DFT results

Task: estimate the rev-vdW-DF2 result for one more CH3 adsorbate on a Mo(110) slab preloaded with 7.1 CH3 per nm² (supercell area of 1.12 nm²).
Answer: Bader charge on the adsorbate (net) -0.49 e, ΔWF on adsorption 0.05 eV and harmonic ν_max of the adsorbate 2968 cm^-1

Q: What does rev-vdW-DF2 give for atomic H adsorbed on Si-terminated C54-TiSi2(111) precovered with 3.7 N(CH3)2 per nm² (supercell area of 1.36 nm²)?
A: The Bader charge on the adsorbate (net) is -0.67 e, the ΔWF on adsorption is -0.05 eV and the harmonic ν_max of the adsorbate is 1543 cm^-1.

Q: What does r2SCAN+rVV10 give for GaMe3 adsorbed on bare β-Mo2N(001) (molecular adsorption, coverage 0.69 nm⁻²) (remark: the surface is metastable, as it has a lower form)?
A: The Bader charge on the adsorbate (net, positive for electron loss) is -0.49 e and the adsorbate-induced work-function shift, Δφ is -0.26 eV.

Q: What does rev-vdW-DF2 give for chain-C6 adsorbed on Ru/Si-terminated CsCl-type RuSi(110) (chain-C6: a chain of bare carbon atoms)?
A: The Bader charge on the adsorbate (net) is -2.16 e, the change in work function due to adsorption of one adsorbate per 0.97 nm² is 0.18 eV and the harmonic ν_max of the adsorbate is 1820 cm^-1.

Task: estimate the r2SCAN+rVV10 result for SF6 on unpassivated, bare Ir(111) (molecular adsorption, coverage 0.98 nm⁻²) (remark: at best metastable, as a reacted form is lower in r2SCAN+rVV10).
Answer: Bader charge on the adsorbate (net, positive for electron loss) -0.05 e and adsorbate-induced work-function shift, Δφ -0.15 eV

Task: estimate the rev-vdW-DF2 result for CH3C(C)C(CH)O on Ru(0001).
Answer: Bader charge on the adsorbate (net) -0.98 e, change in work function due to adsorption of one adsorbate per 1.02 nm² 0.22 eV and harmonic ν_max of the adsorbate 3021 cm^-1

Q: What does rev-vdW-DF2 give for NCHO on Cu(111)?
A: The Bader charge on the adsorbate (net) is -0.97 e, the change in work function due to adsorption of one adsorbate per 0.9 nm² is -0.06 eV and the harmonic ν_max of the adsorbate is 2922 cm^-1.

Q: What does r2SCAN+rVV10 give for AlCl3 adsorbed on β-Si3N4(0001) with 6.0 Cl and 6.0 NH per nm² (coverage 0.67 per nm², intact)?
A: The Bader charge on the adsorbate (net, positive for electron loss) is 0.00 e and the vacuum-level change caused by the adsorbate is 0.65 eV.